Compound	Symmetry	Theory	Remark	Energy of mixing from K3F2Br and K3F2Cl in the Immm structure [meV/atom]
monoclinic K6F4BrCl	C2/m, no. 12	DFT (LDA)	doubtful: it includes the strain energy of another functional's geometry	2.197